{"formula": "clean (100)-oriented TiN surface", "case": "Cl atom (bonded to Si, and to Ti of the surface) of intact adsorbed SiMe3Cl, coverage 0.86 per nm²", "xc": "r2SCAN+rVV10", "remark": "at best metastable, as a reacted form is lower", "d(Cl–Si) [Å]": 2.11, "adsorbate–substrate bond distance d(Cl–Ti) [Å]": 2.80, "height above the topmost non-hydrogen atom of the adsorbate-free surface [Å]": 2.7}
{"formula": "Ga-Zn-O in the amorphous phase (Ga:Zn at. ratio 2:1)", "case": "H atom (neighbours Zn at 1.71 Å (which has 3 O), Ga at 1.76 Å (4 O); nearest O at 2.45 and 2.56 Å) at an O vacancy holding one H (charge 0; as H on metal; the missing O was bonded to 2 Ga and 2 Zn; nearest metals Zn at 1.7 Å, Ga at 2.1 Å, Zn at 2.4 Å, Ga at 2.5 Å and Ga at 3.5 Å)", "xc": "LAK on r2SCAN geometries", "remark": "a learned potential made the glass; this form is never the stable one in HSE06", "s contribution to the local spin moment in the PAW sphere [electrons]": 0.001}
{"formula": "amorphous HfO2/amorphous Al2O3 heterostructure", "case": "O atom (bonded to 2 Al at 1.81 to 1.84 Å and 1 Hf at 2.10 Å; 0.5 Å into the amorphous HfO2 from the interface) in a stack", "xc": "HSE06 ΔSCF", "remark": "atoms' shifts narrowly missed their lab check; one small model of the interface", "core-level shift (CLS) of O 1s from its mean binding energy at interior sites of the amorphous HfO2 [eV]": 0.25}
{"formula": "gaseous MgCp(tBu)", "xc": "PBE0-D3(BJ)", "electric dipole moment [D]": 1.06, "E_HOMO [eV]": -5.84, "computed ΔE_HOMO-LUMO [eV]": 5.35, "ZPE [kJ/mol]": 533.7, "standard entropy S° at 298 K [J/(mol K)]": 444, "harmonic IR peak position of the most intense band [cm-1]": 2952}
{"formula": "gaseous Mo(NtBu)2(NMe2)2", "case": "name: bis(tert-butylimido)bis(dimethylamido)molybdenum", "xc": "ωB97X-D3(BJ)", "minimum Mo–N distance between central atom and ligand [Å]": 1.731, "maximum centre-to-ligand Mo–N distance [Å]": 1.955, "smallest nitrogen–molybdenum–nitrogen angle [degrees]": 107, "maximum bond angle θ(N-Mo-N) [degrees]": 115}
{"formula": "amorphous SiO2 with a surface Si-CH3 density of 4.1 nm⁻²", "case": "C atom (in a molecule with no bond to the surface; bonded to 3 H and O) of intact adsorbed Hf(MeCp)2Me(OMe), coverage 0.69 per nm²", "xc": "PBEsol ΔSCF on r2SCAN+rVV10 geometries", "remark": "its lab check passed, but had no case like this; one small patch, and a learned potential made the glass", "C 1s BE (vs. E_vac of the adsorbate-free surface, one-point calibration to experiment) [eV]": 290.85}
{"formula": "beta-silicon nitride", "sg": "P6_3/m", "case": "substitutional Au impurity at the Si site (AuSi), net spin 1 μB at charge 0 and 0 μB at charge -1", "xc": "DD-r2SCAN", "remark": "the spin is unsure", "E(0/1-) - E_VBM [eV]": 1.75, "E_CBM - E(0/1-) [eV]": 5.20}
{"formula": "gas-phase reaction BH2(NEtMe) → BH(NEtMe) + H", "xc": "a collision-limit estimate on ωB97M(2)//PBE0-D3(BJ)", "remark": "not checked against measurements", "log10 k_∞ (s⁻¹), upper bound, 200 °C": -32.3, "log10 k_∞ (s⁻¹), upper bound, 300 °C": -23.7, "log10 k_∞ (s⁻¹), upper bound, 400 °C": -17.7}
{"formula": "In-Ga-O in the amorphous phase (In:Ga at. ratio 1:1)", "case": "hydroxyl's O at interstitial H (charge -1; with two electrons trapped on metals)", "xc": "r²SCAN", "remark": "such values missed their lab check; a learned potential made the glass; some sites may ionize in a larger cell; some sites aren't minima in HSE06; most sites include a lasting rearrangement of the glass; most sites are probably less stable than at charge +1", "3-site mean of the magnitude of C_Q = eQV_zz/h for O-17 bound to 1 In and 1 Ga [MHz]": 6.26, "3-site mean of the magnitude of C_Q = eQV_zz/h for O-17 bound to 1 In and 2 Ga [MHz]": 4.65}
{"formula": "amorphous Al2O3 with 7.2 OH per nm²", "case": "reaction O-H* + Ru(tmm)(CO)3 → O-Ru(CO)3(tmm·H)* (Ru(tmm)(CO)3 = tricarbonyl(trimethylenemethane)ruthenium) at a full inhibitor layer of bis(dimethylamino)dimethylsilane (bound by SiMe2(NMe2)2 + H* → SiC4H12N* + C2H7N; 1.8 per nm²), less one molecule per cell,, 1.11 nm² cell, gas at 10 Pa", "xc": "transition-state theory on HSE06-D3(BJ)//r2SCAN+rVV10", "remark": "not checked against measurements; no saddle was found; one patch of a glass that a learned potential made; the product can fall back, so it assumes a further step that takes 1 s; the products lie above the transition state; the slab has a lower form; with estimated vibrations", "log10(net TOF / s⁻¹) at 150 °C, without competing reactions": -14.3, "log10(net TOF / s⁻¹) at 250 °C, without competing reactions": -14.3, "log10(net TOF / s⁻¹) at 350 °C, without competing reactions": -14.3}
{"formula": "h-BN", "sg": "P63/mmc", "case": "interstitial Mg", "xc": "DD-RSH-CAM", "remark": "a lower state may be missing; the carriers may be the host's own; a further charge may be stable; this method missed its lab check", "maximum stable charge state, q_max [e]": 2, "minimum stable charge state [e]": 0.00}
{"formula": "gas-phase reaction InMe2(SiH3) → InMe(SiH3) + Me", "xc": "ωB97M-V//PBE0-D3(BJ) in PySCF", "remark": "not checked against measurements", "BDE at 298 K [kJ/mol]": 264.7}
{"formula": "aqueous cleavage of the Si-F bond of Si(OH)3-F by water (helped by NH4⁺)", "case": "3 further explicit waters, etchant at 1 mol/L, associative path", "xc": "ωB97M-V/SMD//B3LYP-D4", "remark": "this method missed its lab check", "Δ‡G at 25 °C (greatest increase from the reactants or any preceding local minimum) [kJ/mol]": 75.3, "lg(k/s⁻¹) per bond from Eyring theory at 25 °C and c(etchant) = 1 mol/L": -0.4, "log10 of the bimolecular Eyring rate constant per bond (L mol⁻¹ s⁻¹, 25 °C, dilute limit)": -0.4}
{"formula": "a free-standing (100) film of 6 cation layers cut from rutile (P42/mnm) TiO2", "case": "2×2 cell, with 3 × (O replaced by 2 F) on each face per 54 Å² cell", "xc": "one-shot HSE06 on r2SCAN+rVV10 orbitals and geometries", "remark": "not checked against measurements", "surface energy (mean of both faces, relative to the crystal and free HF and H2O at 0 K) [J m-2]": -0.4, "E(products) − E(reactants) per O replaced by 2 F when the clean slab reacts with HF and liberates H2O [eV]": -1.319, "shift in bulk-based ionization potential from the bare-slab value (averaged over both surfaces) [eV]": 0.78}
{"formula": "Si2N2O (amorphous)", "case": "reaction Si-N + H2O → Si-OH + H-N of one molecule with one Si-N bond, at one 1.75 Å bond picked as typical, with the attacked Si bonded to 4 N, and the leaving N to 3 Si at angles of 90° and 151° to the bond", "xc": "r2SCAN+rVV10", "remark": "a learned potential made the glass; other bonds change too", "zero-point energy correction to the pre-reaction complex energy (relative to the free gas and the empty glass) [eV]": 0.15}
{"formula": "an O vacancy with added N near the interface of amorphous Al2O3 on amorphous InGa3Zn2O8", "case": "1.1 Å into the amorphous InGa3Zn2O8 from interface 1", "xc": "r²SCAN", "remark": "one site in one model; a lower structure may be missing; includes a wider rearrangement of the stack; not checked against measurements", "energy released on binding a free N atom, with the defect in charge state +2 both before and after [eV]": 2.35, "binding energy of N relative to a free N atom (positive if bound), Fermi level at midgap of amorphous InGa3Zn2O8 [eV]": 2.58}
{"formula": "Ni(111) surface carrying 14.4 adsorbed hydrogen atoms per nm², with no termination before adsorption", "case": "0.62 nm² cell", "xc": "r2SCAN+rVV10", "remark": "this method missed its lab check on level shifts", "work function (WF) [eV]": 5.18, "work-function difference, modified minus unmodified surface [eV]": 0.24}
{"formula": "Si–N bond cleavage in Si(CH3)(NH2)2-NHSiH3 (a cluster model of SiCN) by H3PO4 in aqueous solution", "case": "3 further explicit waters, etchant at 1 mol/L, associative path", "xc": "ωB97M-V/SMD//B3LYP-D4", "remark": "this method missed its lab check; the change with temperature is unreliable; probably overstates the barrier, as another protonated group would leave first; ωB97M-V's Si-N barriers are far below those from measured etch rates", "Δ‡G at 80 °C (greatest increase from the reactants or any preceding local minimum) [kJ/mol]": 64.0, "lg(k/s⁻¹) per bond from Eyring theory at 80 °C and c(etchant) = 1 mol/L": 3.4, "Δ‡G at 160 °C (greatest increase from the reactants or any preceding local minimum) [kJ/mol]": 66.2, "lg(k/s⁻¹) per bond from Eyring theory at 160 °C and c(etchant) = 1 mol/L": 5.0}
{"formula": "In-Zn-O in the amorphous phase (In:Zn at. ratio 1:1)", "case": "O atom (bonded to 2 In and 2 Zn; 3.02 Å from the defect) at an O vacancy holding one H (charge -1; as H on metal; the missing O was bonded to 3 In and 1 Zn; nearest metals In at 1.7 Å, In at 2.3 Å, In at 2.5 Å, In at 2.5 Å and Zn at 3.5 Å)", "xc": "HSE06 on r2SCAN geometries", "remark": "such values missed their lab check; a learned potential made the glass; it may ionize in a larger cell; metals trap two of the electrons, and in HSE06 such forms are almost never as stable as charge +1", "NQCC C_Q for ¹⁷O [MHz]": 6.77}
{"formula": "PF3 adsorbed on the Ru(0001) surface precovered with 3.8 × 10^14 N atoms/cm²", "case": "1.59 nm² cell", "xc": "RPBE//rev-vdW-DF2", "remark": "the same calculation in rev-vdW-DF2 missed its lab check on clean surfaces; the clean surface's cell may differ in width", "adsorption energy penalty vs. the clean surface (positive = weaker binding) [eV]": 0.24}
{"formula": "tetragonal (P42/nmc) ZrO2 with Y on 6.25% of the cation sites and Ta on 6.25% of the cation sites", "case": "clamped to the polar phase's (001) plane at -2% biaxial strain, in its own lowest orientation, one quasi-random Zr28Y2Ta2O64 cell", "xc": "r²SCAN", "remark": "the same calculation in r2SCAN+rVV10 missed its lab check", "energy relative to the polar orthorhombic Pca2_1 film [meV per formula unit]": 9.2}
{"formula": "rhodium (Rh)", "sg": "Fm-3m", "case": "substitutional Ta (Rh site) at the 1/2⟨110⟩ dislocation of 60° character, Burgers vector 1/2⟨110⟩, line along ⟨110⟩, glide plane (111), one defect per 8.0 Å of line", "xc": "PBEsol", "remark": "the same calculation in r2SCAN missed its lab check in other metals", "binding energy to the dislocation (positive = attractive) [eV]": 0.43}
{"formula": "Si(100)-2×1 surface saturated with H–Si–Si–NH2 dimers, all oriented the same way within a row", "case": "Cl atom (in Cl3Hf; bonded to Hf; one of 3 alike) of the adsorbed product of the step N-H* + HfCl4 → N-HfCl3* + HCl, coverage 0.85 per nm²", "xc": "HSE06 ΔSCF on r2SCAN+rVV10 geometries", "remark": "its lab check passed, but had no case like this; the product may have lower forms", "Cl 2p3/2 BE (vs. E_vac of the adsorbate-free surface, one-point calibration to experiment) [eV]": 202.60}
{"formula": "the reaction SiClF3* → SiClF2* + F* on Ru/Si-terminated CsCl-type RuSi(110)", "xc": "r2SCAN+rVV10//rev-vdW-DF2", "remark": "not checked against measurements", "ΔE_rxn (species adsorbed separately) [eV]": -0.50}
{"formula": "I-covered NiAl(110) at a coverage of 4.3 I atoms/nm², starting from the clean surface", "case": "0.92 nm² cell", "xc": "r2SCAN+rVV10", "remark": "this method missed its lab check on level shifts", "work function (WF) [eV]": 4.09, "work-function difference, modified minus unmodified surface [eV]": -0.78}
{"formula": "interstitial H near the interface of SiO2 on Si(110)", "case": "7.5 Å into the Si from interface 2, bonded to 2 Si at charge +1, bonded to 1 Si at charge -1", "xc": "TASK", "remark": "one site in one model; shallow levels aren't counted", "stable charge state at the Si VBM [e]": 1, "defect charge state with the Fermi level at the Si conduction band edge [e]": -1}
{"formula": "a free-standing (001) film of 6 cation layers cut from polar orthorhombic (Pca21) HfO2", "case": "polar axis c, 1×2 cell, with 2 × (OH⁻ added on the positive face and H⁺ added on the negative face), doped with 1 Mg for Hf and 1 O vacancy per 52 Å² cell, dopants in the outermost cation layer at the polarization's positive face", "xc": "r2SCAN+rVV10", "remark": "this method missed its lab check; the doped film is only metastable with the dopants in the middle", "segregation energy from the film's middle (negative if favorable) [eV per Mg]": -0.572}
{"formula": "a-InGaZnO4", "case": "O atom (bonded to 2 In and 1 Ga; 3.42 Å from the defect) at an O vacancy holding two H (charge +2; as one H on metal and a hydroxyl; the missing O was bonded to 1 In and 2 Ga; nearest metals Ga at 1.9 Å, Ga at 2.1 Å, In at 2.3 Å, Zn at 2.9 Å and Zn at 3.1 Å)", "xc": "r²SCAN", "remark": "not checked against measurements; a learned potential made the glass; includes a lasting rearrangement of the glass; without the cell's charged background, about 0.2 eV higher per unit of positive charge; with the core hole its sign may differ", "O 1s binding energy shift without final-state effects, relative to the O average in the defect-free film [eV]": -0.21, "O 1s binding energy shift without final-state effects, relative to the same atom in the absence of the defect [eV]": 0.37}
{"formula": "aniline adsorbed on W(110), with half a layer of O in threefold hollows (2×1)", "case": "coverage 0.88 per nm², intact", "xc": "r2SCAN+rVV10", "remark": "not checked against measurements", "adsorption energy (negative if bound) [eV]": -1.35}
{"formula": "an extra Li atom in organosilicate glass (SiCOH) with CH2 as a quarter of its bridges", "case": "charge +1, mean over cells' lowest sites", "xc": "r²SCAN", "remark": "the glass is a bond-switching model", "atoms-in-molecules (AIM) charge on Li [e]": 0.92, "total magnetization [μB]": 0}
{"formula": "4H-silicon carbide", "case": "substitutional P impurity at the Si site (PSi), 4H polytype, charge +1, C3v symmetry, atom: the defect's P, with 4 C as neighbours", "xc": "r²SCAN", "on-site force constant along the stiffest axis (all other atoms fixed) [eV/Å²]": 30.7, "intermediate principal value of the onsite force-constant tensor Φ_ii (all other atoms clamped) [eV/Å²]": 30.4, "on-site force constant along the softest direction (all other atoms fixed) [eV/Å²]": 30.0}
{"formula": "SiGe (F-43m) with Ga on 3.7% of the Ge sites (8.7×10²⁰ cm⁻³)", "case": "ordered alloy, periodic array of neutral dopants, at the undoped r2SCAN lattice, no spin-orbit coupling", "xc": "TASK on r2SCAN geometries", "remark": "not checked against measurements", "doped-to-undoped band velocity ratio at the Fermi surface, corrected for supercell band folding": 1, "fraction of spectral weight remaining in the unfolded band at the Fermi surface (FS) [%]": 94, "Ga-derived fraction of the band at the Fermi level E_F [%]": 5.3, "pre-doping band weight on the replaced atom at E_F [%]": 2.2}